[rev-vdW-DF2//r²SCAN+rVV10] Mo(110) with a 0.5 ML p(2×1) O overlayer in threefold hollow sites, reaction InMe3 → InMe2* + Me* (dissociative adsorption), A = 1.12 nm² per surface cell (remark: not checked against measurements): reactant adsorption energy (negative if bound) = -0.78 eV, product energy referenced to the separated reactants = -1.66 eV, reaction energy relative to the separated reactants, product at the best site found = -1.82 eV
[RPBE//r²SCAN+rVV10] fluorinated α-Al2O3 (0001) surface with an F coverage of 15.3 nm⁻², ligand transfer F* + TiCl4 → Cl* + TiFCl3, which hands Cl to a top Al atom (originally bonded to 3 O and 3 F; already with 1 Cl in place of as many F), surface area of 1.37 nm² per cell (remark: not checked against measurements): reactant adsorption energy before reaction (negative means binding) = 0.22 eV, reaction energy from the separated reactants to the separated products, in the surface's lowest form found = 1.24 eV
[RPBE//r²SCAN+rVV10] H-covered Si(111), reaction GeCl4(g) + H* → GeCl3* + HCl(g) (exchange with a surface group; the two bonds swap partners) at a surface Si atom, 1.15 nm² cell (remark: not checked against measurements): reactant adsorption energy (negative if bound) = 0.16 eV, energy of reaction between isolated reactants and isolated products = 0.33 eV, ΔE_rxn from the separated reactants to the adsorbed products, prior to desorption = 0.37 eV, desorption energy of the gas-phase product = -0.04 eV
[rev-vdW-DF2//r²SCAN+rVV10] amorphous HfO2 with a surface OH density of 6.7 nm⁻², reaction O-AlCl2* + H2O → O-AlCl(OH)* + HCl (co-reactant's ligand exchange; following O-H* + AlCl3 → O-AlCl2* + HCl; the grafted Al is bonded to one O and one OH of the surface), in-plane supercell area of 1.19 nm² (remark: not checked against measurements; one patch of a glass that a learned potential made): E_ads before reaction (negative = bound) = -0.86 eV, E(separated products) − E(separated reactants) = 0.38 eV, overall reaction energy at the most favourable site found (isolated reactants → isolated products) = 0.29 eV, energy of the adsorbed products relative to the separated reactants, prior to desorption = -0.02 eV, E_des of the gas-phase product = 0.40 eV
[r²SCAN+rVV10] a-Si2N2O (1.7 NH2 nm⁻², 3.4 OH nm⁻², 3.4 NH nm⁻²), etch step (*N)(*O)2Si(NH2) + H2O(g) → (*N)(*O)2Si(OH) + NH3(g) (H2O replacing NH2), attack on the 1.71 Å bond of the Si with pre-reaction bonds to O (1.63, 1.64 Å) and N (1.71, 1.72 Å), in a cell of 1.18 nm² (remark: not checked against measurements; one patch of a glass that a learned potential made; one site of one small amorphous model; the surface is metastable, as it has a lower form): E_ads of the reactant (negative if bound) = -0.91 eV, ΔE_rxn (separated reactants → separated products, best site found) = -0.50 eV
[RPBE//r²SCAN+rVV10] (110)-oriented MgF2 surface, ligand transfer F* + SiBr4 → Br* + SiFBr3, which hands Br to a top Mg atom (originally bonded to 5 F), surface area of 1.58 nm² per cell (remark: not checked against measurements): reactant adsorption energy before reaction (negative means binding) = 0.25 eV, ΔE_rxn (separated reactants → adsorbed products, before desorption) = 0.82 eV
[HSE06-D3(BJ)//r²SCAN+rVV10] hydroxylated bixbyite In2O3(111), OH_br density = 3.4 nm⁻² (br = bridging), reaction OH* + phenol → OPh* + H2O (surface group's replacement), A = 1.78 nm² per surface cell (remark: not checked against measurements): reactant adsorption energy (negative if bound) = -1.59 eV, reaction energy from separated reactants to separated products, best site found = -0.91 eV
[HSE06-D3(BJ)//r²SCAN+rVV10] α-cristobalite SiO2(101) at a single-silanol coverage of 4.9 groups/nm², etch step (*O)SiF(CH3)2 + HF(g) → *OH + SiF2(CH3)2(g) (HF breaking the last Si-O back bond), simulation cell of 1.63 nm² (remark: not checked against measurements): E_ads of the reactant (negative if bound) = -0.63 eV, E(separated products) − E(separated reactants) = 0.06 eV, ΔE (separated reactants → adsorbed products) = -0.45 eV, desorption energy E_des of the volatile product = 0.51 eV
[RPBE//r²SCAN+rVV10] bare Ni(111) facet, reaction CoCp(CO)2 → Co(C5H5)(CO)* + CO* (dissociative adsorption), A = 0.83 nm² per surface cell (remark: not checked against measurements): reactant adsorption energy (negative if bound) = -0.37 eV, product energy referenced to the separated reactants = -1.05 eV, reaction energy relative to the separated reactants, product at the best site found = -1.22 eV
[RPBE//r²SCAN+rVV10] bare Ge(111)-(2×2) surface with adatoms, reaction GeCl4(g) → GeCl3* + Cl* (dissociative adsorption; GeCl3 goes to the Ge rest atom and Cl to the Ge adatom) at an adatom and the nearest rest atom (bare Ge and bare Ge), A = 1.66 nm² per surface cell (remark: not checked against measurements): reactant adsorption energy (negative if bound) = 0.50 eV, product energy referenced to the separated reactants = -0.97 eV
[rev-vdW-DF2//r²SCAN+rVV10] diamond(100)-(2×1), with one F on each dimer atom, etch step (*C)2CF2 + H(g) → (*C)CHF2 + *C• (H• breaking the C-C back bond; once the site has reacted with 1 F2), 1.01 nm² cell (remark: not checked against measurements): reactant adsorption energy before reaction (negative means binding) = -0.05 eV, energy of reaction, separated reactants to product = -2.05 eV, reaction energy relative to the separated reactants, at the most favorable site found = -2.70 eV
[HSE06-D3(BJ)//r²SCAN+rVV10] monolayer MoS2, etch step O3(g) → O (on 1 S) + O2 (near the surface, with no covalent bond to it) (O3 breaking its O-O bond), 1.40 nm² cell (remark: not checked against measurements; its electronic state is in doubt): reactant adsorption energy before reaction (negative means binding) = -0.17 eV, energy of reaction, separated reactants to product = -2.50 eV
[HSE06-D3(BJ)//r²SCAN+rVV10] GaF3(01-12) slab at its fivefold-coordinated site, ligand transfer F* + HCOOH → HCOO* + HF, which hands HCOO to a top Ga atom (originally bonded to 5 F), surface area of 2.01 nm² per cell (remark: not checked against measurements): reactant adsorption energy before reaction (negative means binding) = -1.77 eV, E_rxn, isolated reactants to isolated products = -1.06 eV, ΔE_rxn (separated reactants → adsorbed products, before desorption) = -2.30 eV, desorption energy of the volatile product = 1.24 eV
[rev-vdW-DF2//r²SCAN+rVV10] bare Ir(111), etch step CH3Cl(g) → CH3 (on 1 Ir) + Cl (on 3 Ir) (CH3Cl breaking its C-Cl bond), 1.02 nm² cell (remark: not checked against measurements): reactant adsorption energy before reaction (negative means binding) = -0.51 eV, energy of reaction, separated reactants to product = -1.34 eV
[HSE06-D3(BJ)//r²SCAN+rVV10 with a ωB97M-V cluster correction] 2×1-reconstructed Ge(001), otherwise H-terminated, reaction AsH3(g) → AsH2* + H* (dissociative adsorption; AsH2 goes to the Ge atom and H to the Sn atom) at the two atoms of one dimer (bare Ge and bare Sn), A = 2.56 nm² per surface cell (remark: not checked against measurements): reactant adsorption energy (negative if bound) = -0.87 eV, product energy referenced to the separated reactants = -1.68 eV
[RPBE//r²SCAN+rVV10] fluorinated monoclinic ZrO2(-111), with 18.0 F per nm², ligand transfer F* + Al(C2H5)3 → C2H5* + AlF(C2H5)2, which hands C2H5 to a top Zr atom (originally bonded to 5 F and 3 O), 1.33 nm² cell (remark: not checked against measurements; the starting site has a lower form; the surface is metastable, as it has a lower form): reactant adsorption energy before reaction (negative means binding) = 0.31 eV, E_rxn, isolated reactants to isolated products = 0.38 eV, ΔE_rxn (separated reactants → adsorbed products, before desorption) = -0.05 eV, desorption energy of the volatile product = 0.43 eV
[r²SCAN+rVV10] amorphous Si3N4 with NH2 and NH surface densities of 4.3 and 4.3 nm⁻², etch step (*N)2SiF2 + HCl(g) → (*N)SiClF2 + *NH (HCl breaking the Si-N back bond; once the site has reacted with 1 HF), attack on the 1.73 Å bond of the Si with pre-reaction bonds to F (1.59, 1.61 Å) and N (1.73, 1.75 Å), in a cell of 1.16 nm² (remark: not checked against measurements; a proton is already shared or passed in the adsorbed state; one patch of a glass that a learned potential made; one site of one small amorphous model; the surface is metastable, as it has a lower form): E_ads of the reactant (negative if bound) = -0.94 eV
[r²SCAN+rVV10] clean AlN(0001)-(2×2) surface with Al adatoms, reaction Al(CH3)3(g) → Al(CH3)2* + CH3* (dissociative adsorption; Al(CH3)2 goes to the Al rest atom and CH3 to the Al adatom) at an adatom and the nearest rest atom (bare Al and bare Al), in-plane supercell area of 1.00 nm² (remark: not checked against measurements): E_ads before reaction (negative = bound) = -2.11 eV
[HSE06-D3(BJ)//r²SCAN+rVV10] clean InN(000-1)-(2×2) with In adatoms, reaction In(CH3)3(g) → In(CH3)2* + CH3* (dissociative adsorption; In(CH3)2 goes to the N rest atom and CH3 to the In adatom) at an adatom and the nearest rest atom (bare In and bare N), A = 1.30 nm² per surface cell (remark: not checked against measurements): reactant adsorption energy (negative if bound) = -2.80 eV, product energy referenced to the separated reactants = -3.69 eV
[r²SCAN+rVV10] amorphous ZrF4, ligand transfer F* + Hhfac → hfac* + HF, which hands hfac to a top Zr atom (originally bonded to 6 F), 1.39 nm² cell (remark: not checked against measurements; one site of one small amorphous model): reactant adsorption energy before reaction (negative means binding) = -1.27 eV, ΔE_rxn (separated reactants → adsorbed products, before desorption) = -0.73 eV, reaction energy from the separated reactants to the separated products, in the surface's lowest form found = -0.29 eV
[HSE06-D3(BJ)//r²SCAN+rVV10] amorphous AlF3, ligand transfer F* + BCl3 → Cl* + BFCl2, which hands Cl to a top Al atom (originally bonded to 5 F), surface area of 1.39 nm² per cell (remark: not checked against measurements; one site of one small amorphous model): reactant adsorption energy before reaction (negative means binding) = -0.68 eV, E_rxn, isolated reactants to isolated products = -0.31 eV, ΔE_rxn (separated reactants → adsorbed products, before desorption) = -0.92 eV, desorption energy of the volatile product = 0.61 eV
[r²SCAN+rVV10] pristine GaP(110), reaction PH2C(CH3)3(g) → PHC(CH3)3* + H* (dissociative adsorption; PHC(CH3)3 goes to the Ga atom and H to the P atom) at two bonded surface atoms (bare Ga and bare P), in-plane supercell area of 1.25 nm² (remark: not checked against measurements): E_ads before reaction (negative = bound) = -1.30 eV, final-state energy referenced to the separated reactants = -0.92 eV
[RPBE//r²SCAN+rVV10] Si0.5Ge0.5(100)-(2×1), with one Cl on each dimer atom, etch step H(g) → H (on the site's neighbour Si), with the surface's Si-Si parted (the first reaction of H• near the Ge-Si back bond of (*Ge)(*Si)(*SiCl)GeCl), near the site: one Si that starts bonded to Si at 2.35, Si at 2.37, Si at 2.38 and Ge at 2.41 Å, 1.22 nm² cell (remark: not checked against measurements; one random arrangement of the alloy): E_ads of the reactant (negative if bound) = 0.06 eV, relative energy of the product (separated reactants = 0) = -0.83 eV
[HSE06-D3(BJ)//r²SCAN+rVV10] (10-14)-oriented MgCl2 surface, ligand transfer Cl* + Zn(C2H5)2 → C2H5* + ZnCl(C2H5), which hands C2H5 to a top Mg atom (originally bonded to 5 Cl), surface area of 1.56 nm² per cell (remark: not checked against measurements): reactant adsorption energy before reaction (negative means binding) = -0.75 eV, ΔE_rxn (separated reactants → adsorbed products, before desorption) = 0.42 eV, reaction energy from the separated reactants to the separated products, in the surface's lowest form found = 1.01 eV